First-principles data

1. C4Cr3Ti3 [P3m1]: DFT-r2SCAN (remark: doubtful) formation energy from the elements -0.28 eV atom⁻¹
2. CuRu2Ti3 [P4/mmm]: DFT-r2SCAN formation energy from the elements -0.57 eV atom⁻¹
3. PdCoNiSi6 [Imm2]: DFT (LDA) (remark: doubtful: it includes the strain energy of another functional's geometry) formation energy from the elements -0.47 eV atom⁻¹
4. B2Ga2InSb5 [R3m]: MACE-MPA-0 (machine-learned potential) formation energy from the elements 0.24 eV atom⁻¹
5. AuCuTe [Cmcm]: MACE-MPA-0 (machine-learned potential) formation energy from the elements -0.01 eV atom⁻¹
6. Ge3NiPd3Ti2 [Amm2]: DFT-PBEsol formation energy from the elements -0.54 eV atom⁻¹
7. AlAs2In3N2 [Pmm2]: DFT-PBEsol formation energy from the elements -0.07 eV atom⁻¹
8. Cu4Ta3 [I4/mmm]: SCAN (remark: doubtful: it includes the strain energy of another functional's geometry) formation energy from the elements 0.07 eV atom⁻¹
9. PbSiP2 [I-42d]: DFT (LDA) (remark: doubtful: it includes the strain energy of another functional's geometry) formation energy from the elements 0.00 eV atom⁻¹
10. Co8Nb3Zn [P3m1]: SCAN+rVV10 (remark: doubtful: it includes the strain energy of another functional's geometry) formation energy from the elements -0.07 eV atom⁻¹
11. PdCoIn4 [P4/mmm]: DFT (LDA) (remark: doubtful: it includes the strain energy of another functional's geometry) formation energy from the elements -0.20 eV atom⁻¹
12. T′-CuLa2O4 [I4/mmm]: DFT-PBEsol formation energy from the elements -2.73 eV atom⁻¹
13. AgAl2Au6 [Fmmm]: DFT-r2SCAN (remark: doubtful: it includes the strain energy of another functional's geometry) formation energy from the elements -0.21 eV atom⁻¹
14. Mg4S2SeTe [P-4m2]: DFT-HSE06 (remark: doubtful: it includes the strain energy of another functional's geometry) formation energy from the elements -1.35 eV atom⁻¹
15. N5TiZr4 [R-3m]: PET-OMat-S (machine-learned potential) formation energy from the elements -1.78 eV atom⁻¹
16. ClF6Li [R-3]: DFT-r2SCAN formation energy from the elements -1.15 eV atom⁻¹
17. HfMn2Ru2Ti2Zr [P-4m2]: SevenNet-l3i5 (machine-learned potential) formation energy from the elements -0.46 eV atom⁻¹
18. Au8Ba2Bi3Sb [Pm]: PET-MAD-S 1.6 (machine-learned potential) (remark: doubtful: it relaxed to a cell whose proportions differ from the given one's by over 8%) formation energy from the elements -0.32 eV atom⁻¹
19. Pt2Sn3 [R-3c]: DFT-PBEsol formation energy from the elements -0.47 eV atom⁻¹
20. CoNiRu6 [Pm-3]: DFT-r2SCAN formation energy from the elements 0.39 eV atom⁻¹
21. Ti5S4Se6 [C2/m]: r2SCAN+D3(BJ) formation energy from the elements -1.41 eV atom⁻¹
22. AlCo4GaZr4 [C2/m]: r2SCAN-L (remark: doubtful: it includes the strain energy of another functional's geometry) formation energy from the elements -0.44 eV atom⁻¹
23. C11H20As2O3 [P1]: rVV10 formation energy from the elements -0.26 eV atom⁻¹
24. Hf4MgN8Zn3 [C2]: TM (remark: doubtful: it includes the strain energy of another functional's geometry) formation energy from the elements -1.00 eV atom⁻¹
25. Ba2IrS6Sr [Fm-3m]: vdW-DF-cx (remark: doubtful: it includes the strain energy of another functional's geometry) formation energy from the elements -1.39 eV atom⁻¹
26. HfN3NbTi [P3m1]: DFT-r2SCAN formation energy from the elements -1.65 eV atom⁻¹
27. Sn3Pb5O8 [Cm]: DFT-HSE06 formation energy from the elements -1.14 eV atom⁻¹
28. Au12SbSn3 [Fmm2]: DFT-r2SCAN formation energy from the elements 0.01 eV atom⁻¹
29. CdSb2Sr2 [Cmc2_1]: MACE-MPA-0 (machine-learned potential) formation energy from the elements -0.83 eV atom⁻¹
30. MgPt4Ti2Zn [R-3m]: r2SCAN+SOC formation energy from the elements -0.85 eV atom⁻¹
31. CdSr4Zn [P4/nmm]: DFT-PBEsol formation energy from the elements -0.16 eV atom⁻¹
32. SeSnZn [R3m]: DFT (LDA) (remark: doubtful: it includes the strain energy of another functional's geometry) formation energy from the elements 0.32 eV atom⁻¹